Computed values

Formula  Theory  Remark  Result
W₀.₅Mo₀.₅S₂/WSSe van der Waals heterostructure  r2SCAN+rVV10 with HSE06 band edges  -  barrier height for electrons going from WSSe to W0.5Mo0.5S2 -0.649 eV
BiOBr/PtTe₂ van der Waals heterostructure  r2SCAN+rVV10 with HSE06 band edges  unreliable, as it has next to no gap  barrier height for electrons going from PtTe₂ to BiOBr -0.921 eV
In2Se3-oct/GaS van der Waals heterostructure  r2SCAN+rVV10 with HSE06 band edges  -  barrier height for electrons going from GaS to In₂Se₃-oct -1.83 eV
PtTe₂/HfNI van der Waals heterostructure  r2SCAN+rVV10 with HSE06 band edges  -  barrier height for electrons going from HfNI to PtTe₂ 0.00862 eV
PtSSe on GaS  r2SCAN+rVV10 with HSE06 band edges  -  barrier height for electrons going from GaS to PtSSe -0.345 eV
GaSe/TeO₂ van der Waals heterostructure  r2SCAN+rVV10 with HSE06 band edges  -  barrier height for electrons going from TeO₂ to GaSe -0.386 eV
WSTe/W₀.₂₅Mo₀.₇₅Se₂ van der Waals heterostructure  r2SCAN+rVV10 with HSE06 band edges  -  barrier height for electrons going from W0.25Mo0.75Se2 to WSTe 0.700 eV
ScOBr on WS2  r2SCAN+rVV10 with HSE06 band edges  -  barrier height for electrons going from WS₂ to ScOBr 0.532 eV
WS₂/ZrS₃ van der Waals heterostructure  r2SCAN+rVV10 with HSE06 band edges  -  barrier height for electrons going from ZrS₃ to WS₂ 0.775 eV
W₀.₇₅Mo₀.₂₅S₂/ZrSe₂ van der Waals heterostructure  r2SCAN+rVV10 with HSE06 band edges  -  barrier height for electrons going from ZrSe2 to W0.75Mo0.25S2 0.987 eV
InSe on GeI2  r2SCAN+rVV10 with HSE06 band edges  -  barrier height for electrons going from GeI₂ to InSe -0.461 eV
PbFI on In2Se3-tet  r2SCAN+rVV10 with HSE06 band edges  -  barrier height for electrons going from In₂Se₃-tet to PbFI -0.182 eV
WSeS/ZrS₂ van der Waals heterostructure  r2SCAN+rVV10 with HSE06 band edges  -  barrier height for electrons going from ZrS₂ to WSeS 0.989 eV
W₀.₇₅Mo₀.₂₅S₂/PtTe₂ van der Waals heterostructure  r2SCAN+rVV10 with HSE06 band edges  -  barrier height for electrons going from PtTe2 to W0.75Mo0.25S2 0.0667 eV
BN/PtSeS van der Waals heterostructure  r2SCAN+rVV10 with HSE06 band edges  -  barrier height for electrons going from PtSeS to BN 3.52 eV
CaFI/WTeSe van der Waals heterostructure  r2SCAN+rVV10 with HSE06 band edges  -  barrier height for electrons going from WTeSe to CaFI 2.09 eV
PtTe2 on Mo0.75W0.25Se2  r2SCAN+rVV10 with HSE06 band edges  -  barrier height for electrons going from Mo₀.₇₅W₀.₂₅Se₂ to PtTe₂ -0.155 eV
MoSeS/MoTe₂ van der Waals heterostructure  r2SCAN+rVV10 with HSE06 band edges  -  barrier height for electrons going from MoTe₂ to MoSeS -0.573 eV
Ca(OH)₂/SnSe₂ van der Waals heterostructure  r2SCAN+rVV10 with HSE06 band edges  -  barrier height for electrons going from SnSe₂ to Ca(OH)₂ 3.99 eV
WSTe on HfSeS  r2SCAN+rVV10 with HSE06 band edges  unreliable, as it has next to no gap  barrier height for electrons going from HfSeS to WSTe 1.51 eV
BN/PdS₂ van der Waals heterostructure  r2SCAN+rVV10 with HSE06 band edges  -  barrier height for electrons going from PdS₂ to BN 2.88 eV
WS₂/ZrNCl van der Waals heterostructure  r2SCAN+rVV10 with HSE06 band edges  -  barrier height for electrons going from ZrNCl to WS₂ 0.730 eV
Bi₂Te₂Se/GaSe van der Waals heterostructure  r2SCAN+rVV10 with HSE06 band edges  -  barrier height for electrons going from GaSe to Bi₂Te₂Se -1.60 eV
WTeS/MoSe₂ van der Waals heterostructure  r2SCAN+rVV10 with HSE06 band edges  -  barrier height for electrons going from MoSe₂ to WTeS -0.535 eV